At the PBEsol level, the band of the B-O stretch of O bonded to B and Si (one mode per cell) at the reacting site after the step O-H* + BCl3 → O-BCl2* + HCl on α-cristobalite SiO2(101) with 4.9 single silanols per nm² (1.6 nm² cell) (remark: not checked against measurements; the product may have lower forms; rough, from few k-points) shows a sum of the two in-plane components of the infrared intensity per cell of 93 km/mol.